Simulation summary

Formula & Symmetry & System & Theory & Result \\
\hline
MnRhPt6 & I4/mmm & - & PBEsol & a-axis length 5.486 angstrom; c-axis length 7.769 angstrom \\
monoclinic In$_2$GaAl$_4$P$_7$ & Cm & germanium incorporated on the aluminum sublattice (site 4 of 4), 1 in 8 & r2SCAN & a-axis length 17.14 angstrom; lattice parameter b 3.980 angstrom; c-axis length 9.680 angstrom; mean dopant–neighbour distance over the 4 closest atoms 2.415 angstrom; per-atom volume change ΔV/V$_0$ 0.311 % \\